Task: estimate the vdW-DF3-opt1 result for As2 P1 S6 (P$\bar{3}$1m, No. 162) (remark: doubtful: the cell and its end members may not have kept one structure).
Answer: alloy formation enthalpy from the P$\bar{3}$m1 parent compounds AsS$_2$ and PS$_2$ -25.74 meV/atom

Q: What does r2SCAN meta-GGA give for a substitutional zinc impurity at the gallium site in Ta$_2$GaC MAX phase (1 out of 8)?
A: The unit-cell parameter a is 3.104 Å, the c-axis lattice parameter is 13.59 Å, the mean dopant–neighbour distance over the 12 closest atoms is 2.959 Å and the ΔV$_{atom}$/V$_{atom}$ is 0.035 %.

Q: What does DFT-LDA give for a neutral cobalt-on-platinum antisite defect in Al4 Co1 Ni2 Pt1 (I4/mmm, No. 139) (supercell of 32 atoms)?
A: The electronic DOS in a window of about ±0.4 eV centered on the Fermi energy is 0.581 states/eV per atom, the spin polarization ratio near the Fermi energy is -1.95 %, the M$_{tot}$ per cell is 0.934 μ_B and the largest on-site spin moment is 0.176 μ_B.

Task: estimate the GGA-PBEsol result for the (110) surface of Ti4Al5 (I4/mmm) (6.1 Å film).
Answer: electronic DOS in a window of about ±0.2 eV centered on the Fermi energy 1.212 states/eV per atom

Q: What does r2SCAN meta-GGA give for the (010) surface of CuHgSI (Pna21) (8.3 Å film)?
A: The average nearest-neighbor distance is 2.371 Å, the extent of the slab's atomic coordinates along the surface normal is 6.691 Å and the shortest interatomic distance d$_{min}$ is 2.193 Å.

Q: What does PET-OMat-S (machine-learned potential) give for Ni2AgIn2 (P3m1) (remark: without LO-TO splitting)?
A: The maximum zone-center phonon frequency (no LO-TO splitting) is 223 cm-1.

Task: estimate the GGA-PBEsol result for the (11$\bar{2}$0) Ca1 Ga1 Pd1 Zn1 surface (R3m, No. 160) (4.3-Å-thick slab).
Answer: work function 3.90 eV

Q: What does r2SCAN meta-GGA give for the (100) Hf3 Si2 surface (P4/mbm, No. 127) (17.4-Å-thick slab)?
A: The electronic DOS in a window of about ±0.2 eV centered on the Fermi energy is 0.698 states/eV per atom.

Task: estimate the MACE-MPA-0 (machine-learned potential) result for a substitutional carbon impurity at the nitrogen site (next to 1 Ge, 1 Hf and 2 Si) in Ge3 Hf1 N8 Si2 (C2/m, No. 12) (1 out of 16).
Answer: substitutional energy 2.57 eV

Q: What does r2SCAN meta-GGA give for Al4 Au3 Pd1 Y2 (P$\bar{4}$m2, No. 115)?
A: The unit-cell parameter a is 4.283 Å and the c-axis lattice parameter is 10.45 Å.

Q: What does r²SCAN+D3(BJ) give for a substitutional titanium impurity at the indium site in As1 Hg1 In1 Se1 (R3m, No. 160) (1 out of 7) (remark: doubtful: the run may have ended in a false, metastable or unconverged electronic or spin state)?
A: The substitutional energy is 0.00 eV.

Task: estimate the DFT-LDA result for the (100) As2 Ca1 Co2 surface (P4/nmm, No. 129) (6.1-Å-thick slab) (remark: doubtful: it includes the strain energy of another functional's geometry).
Answer: surface energy γ 1.33 J/m2

Q: What does DFT-LDA give for a freestanding sheet of Ni2 Ta1 Te3 (P2$_1$/m, No. 11) (2 monolayers) (remark: doubtful)?
A: The work function is 4.73 eV.

Q: What does rev-vdW-DF2 give for the (001) C1 Si1 V3 surface (Pnma, No. 62) (11.1-Å-thick slab)?
A: The electronic DOS in a window of about ±0.2 eV centered on the Fermi energy is 0.806 states/eV per atom.

Q: What does r2SCAN meta-GGA give for the (10$\bar{1}$0) Ga2 Mn1 Ni3 surface (P$\bar{3}$m1, No. 164) (7.0-Å-thick slab)?
A: The net magnetization is 0.78 μB/atom.

Task: estimate the r²SCAN+SOC result for a substitutional bismuth impurity at the niobium site in Nb1 S1 (P3m1, No. 156) (1 out of 18).
Answer: electronic DOS in a window of about ±0.4 eV centered on the Fermi energy 0.609 states/eV per atom

Task: estimate the r²SCAN+SOC result for a substitutional titanium impurity at the scandium site in Mg2 Pd3 Sc3 (P6$_3$/mcm, No. 193) (1 out of 12) (remark: doubtful: it includes the strain energy of another functional's geometry).
Answer: substitutional energy 0.92 eV

Task: estimate the r²SCAN+D3(BJ) result for ordered P$_2$Se$_{0.5}$S$_{2.5}$ (P1, No. 1).
Answer: average volume per atom 23.0 A^3/atom

Task: estimate the r2SCAN meta-GGA result for Co substituting for Rh in Nb3Rh (Pm-3n) (1 in 8).
Answer: electronic DOS in a window of about ±0.4 eV centered on the Fermi energy 0.836 states/eV per atom

Q: What does r²SCAN+rVV10 give for a neutral O interstitial in NaHCN2 (Pbcm) (40-atom cell, from the pure elements)?
A: The defect formation energy is 0.17 eV.

Q: What does SevenNet-l3i5 (machine-learned potential) give for Ag2 Ba1 Ca1 Zn2 (P$\bar{3}$m1, No. 164) (remark: without LO-TO splitting)?
A: The maximum zone-center phonon frequency (no LO-TO splitting) is 184 cm-1.

Q: What does DFT-LDA give for P substituting for N in Zr2TiMo3N6 (P312) (1 in 18) (remark: doubtful: the cells may differ in a second way, such as a distortion that only some of them made, so their differences needn't come from the stated change)?
A: The electronic DOS in a window of about ±0.4 eV centered on the Fermi energy is 0.333 states/eV per atom.

Task: estimate the r²SCAN+D3(BJ)-ATM result for a substitutional indium impurity at the titanium site (site 1 of 2) in Nb1 O8 Ti3 (C2/m, No. 12) (1 out of 12).
Answer: substitutional energy 3.98 eV

Q: What does HISS give for the (001) Au1 K1 S3 surface (C2/c, No. 15) (13.8-Å-thick slab) (remark: doubtful: it includes the strain energy of another functional's geometry)?
A: The surface energy γ is 0.07 J/m2.

Task: estimate the HSE06+D3(BJ) result for a neutral vacancy on the sulfur sublattice (site 1 of 10) in Mo1 Nb4 S10 (R3m, No. 160) (supercell of 45 atoms).
Answer: electronic DOS in a window of about ±0.4 eV centered on the Fermi energy 0.437 states/eV per atom

Q: What does GGA-PBEsol give for the (100) K2 Na1 O4 Sb1 surface (I$\bar{4}$, No. 82) (15.3-Å-thick slab)?
A: The valence band maximum below the vacuum level is 6.05 eV.

Task: estimate the r²SCAN+D4 result for a substitutional antimony impurity at the tellurium site (3-fold site) in Bi1 O4 Te1 (P1, No. 1) (1 out of 8).
Answer: substitutional energy 0.19 eV

Task: estimate the GGA-PBEsol result for Mg6 S2 Se1 Te3 (P31m, No. 157).
Answer: electron band mass 0.22 m_e

Q: What does HSE06 hybrid DFT give for As1 O6 Sb1 Sr1 (P312, No. 149)?
A: The unit-cell parameter a is 5.076 Å and the c-axis lattice parameter is 5.427 Å.

Q: What does HSEsol+SOC give for the (100) Cu2 Lu1 Si2 surface (I4/mmm, No. 139) (5.8-Å-thick slab) (remark: doubtful: it includes the strain energy of another functional's geometry)?
A: The surface energy γ is 1.95 J/m2.

Q: What does PBEsol+SOC give for the (001) Ce1 Sb1 surface (Fm$\bar{3}$m, No. 225) (15.7-Å-thick slab) (remark: doubtful)?
A: The net magnetization is 0.37 μB/atom.

Q: What does r2SCAN meta-GGA give for the (010) surface of TiVO4 (P21/m) (11.0 Å film)?
A: The surface energy γ is 0.45 J/m2.